Calculated properties

| Compound | System | Theory | Remark | Result |
|---|---|---|---|---|
| gaseous NH2F | name: fluoroamine | binary-encounter-Bethe (BEB) theory on G0W0 levels//ωB97X-D3(BJ) | not checked against measurements | total electron impact ionisation cross-section at 100 eV 3.88 Å²; total electron impact ionisation cross-section at 200 eV 3.42 Å²; total electron impact ionisation cross-section at 500 eV 2.18 Å²; total electron impact ionisation cross-section at 1000 eV 1.37 Å² |
| α-In₂Se₃-type monolayer GaInTe₃ (Te-Ga-Te-In-Te, bottom to top) | relative to the polar form with its fourfold metal at the bottom, polarity-reversed form, own relaxed lattice | r2SCAN+rVV10 | not checked against measurements; the gap closes away from the polar form, so it's sensitive to the k-mesh | energy difference ΔE with respect to the polar phase 374.07 meV per 5-atom cell |